With HISS, we obtain for a Si dangling bond (backed by three Si) with added OH near the interface of HfO2 on Si(001) (d = 0.7 Å into Si, interface 2: lower Si(001)/HfO₂) (remark: one site in one model; the site was built around H, so may be tight; a lower structure may be missing; the passivant also bonds to other atoms; a nearby site is lower; a lower state of another sort isn't counted; not checked against measurements) a passivation reaction energy (negative if exothermic) exchanging atoms with O2 molecules and H2 molecules (Fermi level at mid-gap of Si) of -5.05 eV and a passivation reaction energy (negative if exothermic) from H2O, releasing 1/2 H2 (Fermi level at mid-gap of Si) of -2.29 eV. With HISS, we obtain for a Si dangling bond (backed by two N and one O) with added OH near the interface of Si4O5N2 on Si(001) (1.9 Å into the amorphous Si4O5N2 from interface 1) (remark: one site in one model; the site was built around H, so may be tight; a lower structure may be missing; not checked against measurements) a passivation reaction energy (negative if exothermic) exchanging atoms with O2 molecules and H2 molecules (Fermi level at mid-gap of Si) of -4.92 eV and a passivation reaction energy (negative if exothermic) from H2O, releasing 1/2 H2 (Fermi level at mid-gap of Si) of -2.16 eV. Calculations on a Si dangling bond (backed by two Si and one O) with added OH near the interface of HfO2/SiO2 on Si(001) (0.6 Å beneath the top (001) surface of Si in contact with SiO₂, interface 1) with HISS (remark: one site in one model; the site was built around H, so may be tight; a lower structure may be missing; not checked against measurements) yield a passivation reaction energy (negative if exothermic) exchanging atoms with O2 molecules and H2 molecules (Fermi level at mid-gap of Si) of -4.70 eV and a passivation reaction energy (negative if exothermic) from H2O, releasing 1/2 H2 (Fermi level at mid-gap of Si) of -1.94 eV.